{"formula": "anti-K2NiF4-type Sr4Sb2O", "xc": "MACE-MPA-0 (machine-learned potential)", "arithmetic mean of the Voigt and Reuss shear moduli [GPa]": 26.60, "E_Hill [GPa]": 65.65, "single-crystal elastic constant C11 [GPa]": 81.10, "single-crystal elastic constant C12 [GPa]": 19.91, "single-crystal elastic constant C13 [GPa]": 22.48, "single-crystal elastic constant C33 [GPa]": 78.50}
{"formula": "monoclinic C5H5Br3GaN", "sg": "P21/c", "xc": "rVV10", "arithmetic mean of the Voigt and Reuss shear moduli [GPa]": 3.97, "E_Hill [GPa]": 10.59, "VRH Poisson's ratio": 0.336}
{"formula": "rhombohedral MoNbSi3C5", "sg": "R3m", "xc": "SevenNet-l3i5 (machine-learned potential)", "arithmetic mean of the Voigt and Reuss shear moduli [GPa]": 68.05, "E_Hill [GPa]": 183.3, "single-crystal elastic constant C11 [GPa]": 341.1, "single-crystal elastic constant C12 [GPa]": 146.5, "single-crystal elastic constant C13 [GPa]": 121.6, "single-crystal elastic constant C33 [GPa]": 337.7}
{"formula": "tetragonal LuSbO4", "sg": "I41/amd", "xc": "DFT-HSE06", "arithmetic mean of the Voigt and Reuss shear moduli [GPa]": 53.19, "E_Hill [GPa]": 140.7, "single-crystal elastic constant C11 [GPa]": 225.3, "single-crystal elastic constant C12 [GPa]": 50.27, "single-crystal elastic constant C13 [GPa]": 91.70, "single-crystal elastic constant C33 [GPa]": 299.2}
{"formula": "Ga5N3Se3", "sg": "Pmm2", "xc": "PET-MAD-S 1.6 (machine-learned potential)", "arithmetic mean of the Voigt and Reuss shear moduli [GPa]": 58.10, "E_Hill [GPa]": 145.3, "VRH Poisson's ratio": 0.250, "vL (polycrystal) [km s⁻¹]": 5.473, "vt (polycrystal) [km s⁻¹]": 3.159, "θD^el [K]": 412.0}
{"formula": "MoFe3B4", "sg": "Cc", "xc": "MACE-MPA-0 (machine-learned potential)", "arithmetic mean of the Voigt and Reuss shear moduli [GPa]": 131.7, "E_Hill [GPa]": 334.8, "largest normal-mode wavenumber at the simulation cell's Brillouin-zone center [1/cm]": 754.6, "ΔE relative to the Pm configuration [meV atom⁻¹]": 0.999, "VRH Poisson's ratio": 0.271, "vL (polycrystal) [km s⁻¹]": 7.485}
{"formula": "tetragonal WMnB", "sg": "P4/mbm", "case": "cell parameters taken from MoWB", "xc": "DFT-HSE06", "remark": "doubtful", "arithmetic mean of the Voigt and Reuss shear moduli [GPa]": 142.3, "E_Hill [GPa]": 334.0, "single-crystal elastic constant C11 [GPa]": 437.7, "single-crystal elastic constant C12 [GPa]": 69.06, "single-crystal elastic constant C13 [GPa]": 53.64, "single-crystal elastic constant C33 [GPa]": 324.3}
{"formula": "orthorhombic Sc5Sb4Te", "sg": "Immm", "xc": "MACE-MPA-0 (machine-learned potential)", "arithmetic mean of the Voigt and Reuss shear moduli [GPa]": 41.40, "E_Hill [GPa]": 102.2, "VRH Poisson's ratio": 0.234, "vL (polycrystal) [km s⁻¹]": 4.684, "vt (polycrystal) [km s⁻¹]": 2.760, "θD^el [K]": 308.8}